First-principles data

compound & symmetry & theory & cohesive energy by AFQMC per volume [eV/Å³] \\
\hline
TlAlO2 & Fd-3m & derived from r²SCAN and from AFQMC on cohesion (with the RPA's size correction) & 0.322 \\
CuAl2PN4 & I-42m & derived from r²SCAN and from AFQMC on cohesion (with the RPA's size correction) & 0.525 \\
magnesite (magnesium carbonate) & R$\bar{3}$c & derived from r²SCAN and from AFQMC on cohesion (with the RPA's size correction) & 0.616 \\